- PbSe4Sn3 (space group No. 65), phosphorus at the selenium position (next to 1 Pb and 5 Sn), 1 of 16 replaced: PET-MAD-S 1.6 (machine-learned potential) substitution energy 1.0 eV